First-principles data

When Ir2LaB2C in I4/mmm is calculated with MS-PBEl, the heat of formation is -0.55 eV atom⁻¹.

We ran BEEF-vdW on Ca2Ga3Al in Cm and found that its DOS within ~0.2 eV of E_F is 0.366 states/eV per atom.

When LiBeP in P4/nmm (+1.5% uniaxial strain along [001], other dimensions held) is calculated with DFT-PBEsol, the effective mass of electrons is 0.32 m_0.

When the strontium iridium tin silicide Sr2Ir2SnSi in P4mm is calculated with DFT-r2SCAN, the cell volume per atom is 24.0 Å³/atom.

When Al6GaAs5P2 in R3m is calculated with GFN1-xTB (tight binding), the cell volume per atom is 21.8 Å³/atom.

We ran r2SCAN+D3(BJ) on InSbTe3 in Cmc21 and found that its cell volume per atom is 32.6 Å³/atom.

We ran r2SCAN+D3(BJ)-ATM on RbCsGeBr4 in I4mm (-1% biaxial strain in the (110) plane) and found that its cell volume per atom is 36.8 Å³/atom.

When the indium aluminum arsenide InAl2As3 in Imm2 (-2.4% biaxial strain in the (001) plane) is calculated with DFT-HSE06, the calculated band-gap energy is 1.87 eV.